Calculated properties

Calculations on one Ar atom captured by the Al monovacancy in Ru2Al3 [I4/mmm, no. 139] (energetically preferred site on the aluminum sublattice, argon adjacent to 5 Ru and 9 Al) with RPBE on rescaled r2SCAN geometries (remark: not checked against measurements; the small cell strains the interstitial, raising its energy) yield an E_b of interstitial Ar to the vacancy (no ZPE, E_b > 0 for attraction) of 5.21 eV and an Ar–vacancy binding energy (relative to interstitial Ar, positive for attraction, with r2SCAN ZPE correction) of 5.23 eV. With G0W0@ωB97X-D3(BJ)//ωB97X-D3(BJ), we obtain for gaseous BCl3(OMe2) (name: trichloro(dimethyl ether)boron) a negative of the energy of occupied level 13 relative to vacuum, counted from the highest, degenerate levels grouped of 19.3 eV.